DFT results

Within GGA-PBEsol, Zr3TaSi4 (Pm) (remark: without LO-TO splitting) is found to have a maximum zone-center phonon frequency (no LO-TO splitting) of 421 cm^-1. W₃V₂C₅ (P6̄m2) was studied in LDA, where its calculated VBM–CBM gap equals 0.0 eV. Mn₂FeNi (Pmm2) (at 4 GPa) was studied in PET-OMat-S (machine-learned potential), where its average volume per atom equals 10 Å^3/atom. Ge₂Sn₄SiC (Amm2) (-1.6% uniaxial strain along [100]) was studied in GGA-PBEsol, where its average volume per atom equals 25 Å^3/atom. Within PET-OMat-S (machine-learned potential), HgMg3SeTe3 (P3m1) is found to have a G_Hill of 13.07 GPa, a Hill Young's modulus E_H of 34.96 GPa, an elastic stiffness c11 of 55.23 GPa, an elastic stiffness c12 of 30.24 GPa, an elastic stiffness c13 of 23.46 GPa and an elastic stiffness c33 of 57.35 GPa. FeNi₂Te₄ (C2/m) (+2% biaxial strain in the (001) plane) was studied in PBEsol+DMFT, where its highest long-lived on-site d-electron moment in the paramagnetic (PM) phase equals 0.919 μ_B, its max. d-shell μ_inst equals 1.900 μ_B and its quasiparticle mass enhancement 1/Z equals 1.648. Within r²SCAN, Sc₂InYN₄ (P2/m) is found to have a formation energy per atom of -1.5 eV atom⁻¹. Within PET-OMAD-S (machine-learned potential), CsNaS (P4₂/mmc) is found to have a lowest Γ-point phonon frequency excluding acoustic modes (imaginary reported as negative) of -98.92 cm^-1. InAlPSb (Pm) was studied in rev-vdW-DF2, where its formation energy per atom equals -0.2 eV atom⁻¹. Sn₂GeSSe₅ (P3m1) was studied in PET-MAD-S 1.6+D3(BJ) (machine-learned potential), where its lowest Γ-point phonon frequency excluding acoustic modes (imaginary reported as negative) equals 18.84 cm^-1. Within HSE06, NbRu₂In (Fm3̄m) (on the lattice of HfRu2In) (remark: doubtful) is found to have a calculated min. direct gap of 0.621 eV. Within r2SCAN+SOC, In₆N₂P₃As (P3m1) is found to have an average volume per atom of 23 Å^3/atom.